Pca2₁ ZrO$_{2}$ with 3.12% Be on cation sites, compensated by vacancies on 1.56% of O sites, (001) film at +2% biaxial strain, one quasi-random Zr31BeO63 cell by DFT-r2SCAN (remark: not checked against measurements) → mean static relative permittivity at constant strain 29.5, ε$_{zz}$^S (static, z along the film normal) 32.8, direction-averaged optical permittivity 4.91, ε$_{11}$^S (static, a = long axis) 22.6, ε$_{22}$^S (static) 33.0, static dielectric constant parallel to the polarization axis c at constant strain 32.8
fluorine atom bound to the bare iridium(111) surface, coverage 0.98 per nm² by r²SCAN+rVV10 → shortest F-Ir bond length between adsorbate and surface 1.94 Å